crystal & symmetry & case & method & remark & net magnetization [μB per atom] \\
\hline
monoclinic Mn-Fe-Pd compound Mn2Fe5Pd3 & P2/m & - & GGA-PBEsol & doubtful & 0.9 \\
monoclinic MnFe5CoGe (manganese iron cobalt germanide) & P2/m & P2/m order with 32% unlike pairs & r2SCAN meta-GGA & - & 2.2 \\
trigonal BaMnWO6 (barium manganese tungsten oxide) & P312 & - & PBEsol+SOC & - & 0.3 \\
tetragonal Zr-Ti-Mo-Co compound ZrTiMoCo & P4mm & - & r2SCAN meta-GGA & - & 0.1 \\
tetragonal Sc-Nb-Fe compound ScNb4Fe5 & P4/mmm & +1.2% uniaxial strain along [100] & r2SCAN meta-GGA & - & 0.4 \\
MnFe5Ga4 & P4/mmm & - & GGA-PBEsol & - & 0.4 \\
triclinic C6H16CoN10O8 & P-1 & +2.4% biaxial strain in the (001) plane & r²SCAN0 & - & 0.1 \\
tetragonal HfNiSiAs & P4/nmm & - & GGA-PBEsol & - & 0.0 \\
hexagonal HfVSi (hafnium vanadium silicide) & P-62m & - & r²SCAN+rVV10 & - & 0.4 \\
rhombohedral Mn-Fe compound MnFe3 & R-3m & - & DFT-LDA & - & 1.7 \\
tetragonal NdOI & P4/nmm & - & optB88-vdW+U & - & 1.0 \\
tetragonal NpNi2Ge2 (neptunium nickel germanide) & P4/mmm & +0.5% uniaxial strain along [001] & PBEsol+SOC & - & 0.0 \\
triclinic Co-Fe-Pt-Ni compound Co4FePtNi12 & P-1 & +2% uniaxial strain along [100] & HSE12 & - & 1.2 \\
cubic Co-Rh-Al compound CoRhAl & F-43m & on the lattice of CoCuAl & GGA-PBEsol & - & 0.6 \\
hexagonal Mg6MnAs2 (magnesium manganese arsenide) & P-62m & -1.5% uniaxial strain along [0001] & PBEsol+SOC & - & 0.4 \\
MnTiVSe4 & Cm & spins up-down-up-down & WC & - & 0.0 \\
cubic Hf-Fe compound HfFe5 & F-43m & -2% biaxial strain in the (001) plane & GGA-PBEsol & - & 1.6 \\
MoPt2S6 & C2/m & - & r²SCAN+rVV10 & - & 0.2 \\
rhombohedral CoIn2TiO6 (cobalt indium titanium oxide) & R3 & +1.5% biaxial strain in the (0001) plane & r2SCAN meta-GGA & - & 0.3 \\
tetragonal Np-Sn compound NpSn3 & P4/mmm & +0.5% biaxial strain in the (100) plane & DFT-LDA & - & 0.0 \\
trigonal InMgTiCl6 (indium magnesium titanium chloride) & P312 & on the lattice of InCdTiCl6 & HSE06 hybrid DFT & - & 0.1 \\
trigonal Pb3FeNb2O9 (lead iron niobium oxide) & P-3m1 & - & GGA-PBEsol & - & 0.3 \\
tetragonal PdFeCl4 (palladium iron chloride) & I-4 & spins parallel & r2SCAN meta-GGA & - & 0.7 \\
orthorhombic TaFe2B4 (tantalum iron boride) & Immm & - & GGA-PBEsol & - & 0.3 \\